HSE06 predicts that a SrZnO<sub>2</sub>(101) slab (space group Pnma) (top layer Zn, then Sr and O, from the bulk band edges) has an electron affinity of 1.24 eV.